First-principles data

With SCAN+rVV10, we obtain for the (100) face of CsTl2NbTe4 (#121) (20.5 Å thin film) a calculated Eg of 1.41 eV.
With N12, we obtain for a Sn dopant on a Sb site (Sn_Sb) in Ga2Al2P3Sb (#38) (sublattice concentration 1/4) (remark: doubtful) a cell spin magnetic moment of 0.217 Bohr magnetons and a maximum local spin moment of 0.032 Bohr magnetons.
With BEEF-vdW, we obtain for Sr2Pt2GaAl (#72) a N(E) within ~0.4 eV of EF of 0.566 states/eV per atom.
Calculations on a neutral N vacancy (Vac_N) (next to 6 Hf) in Hf2VN3 (#164) (24-atom host supercell) with DFT-r2SCAN yield a N(E) within ~0.4 eV of EF of 0.479 states/eV per atom, a spin polarization P close to the Fermi level of 48.93 %, a cell spin magnetic moment of 7.738 Bohr magnetons and a maximum local spin moment of 1.812 Bohr magnetons.
With rev-vdW-DF2, we obtain for a Ga dopant on a Mo site (Ga_Mo) in WC-type MoC (sublattice concentration 1/18) (remark: doubtful: it includes the strain energy of another functional's geometry) an energy of substitution of 4.27 eV.
Calculations on the (100) face of Ca4BiTe2Br (#139) (15.7 Å thin film) with rev-vdW-DF2 yield an E_vac − E_CBM of 2.93 eV.
With MACE-MPA-0 (machine-learned potential), we obtain for the neutral Nb self-interstitial (Nb_i) in Nb4GaC2P (#187) (32-site supercell, all Δμ = 0 relative to the elemental phases) a ΔEf of 1.38 eV.
With DFT-r2SCAN, we obtain for a Sn dopant on a Sb site (Sn_Sb) in La6RhSb2 (#157) (sublattice concentration 1/6) (remark: doubtful: it includes the strain energy of another functional's geometry) an energy of substitution of 1.00 eV.
With PET-OMat-S (machine-learned potential), we obtain for MgVCo2 (#123) a Hill shear modulus of 65.38 GPa, an aggregate Young's modulus Y (VRH) of 167.3 GPa, an elastic modulus C11 of 212.4 GPa, an elastic modulus C12 of 85.75 GPa, an elastic modulus C13 of 93.22 GPa and an elastic modulus C33 of 173.4 GPa.
With DFT-HSE06, we obtain for Ta2NbWC3 (R3m) a N(E) within ~0.4 eV of EF of 0.288 states/eV per atom.
Calculations on AuSnSb (R3) with DFT-HSE06 yield a calculated Eg of 0.00 eV.
Calculations on Sr4Pt2Au (#166) with PET-OMat-S (machine-learned potential) yield a heat of formation of -0.71 eV atom⁻¹.
Calculations on LaYSbO4I (#139) with DFT-PBEsol yield a mixing enthalpy with respect to P4/mmm LaY2O4I and P4/mmm LaSb2O4I of -37.53 meV per atom and a harmonic mean of the directional hole effective masses of 2.607 m0.
Calculations on the (001) face of alpha-GaBr2 (10.0 Å thin film) with DFT-PBEsol yield a calculated Eg of 2.76 eV.
With DFT-r2SCAN, we obtain for a neutral Zn vacancy (V_Zn) (next to 4 S) in CdZn2S2Se (#160) (24-atom host supercell) an average outward relaxation of the first-neighbor shell around the defect of 0.013 Å and a max. displacement of host atoms of 0.102 Å.
With DFT-PBEsol, we obtain for the (001) face of Hf4S (#13) (11.4 Å thin film) a surface energy γ of 2.09 J/m^2.